{"compound": "CsPbBr₂Cl", "space_group": "P4/mmm", "method": "AM05", "volume per atom [Å³/atom]": 39.4}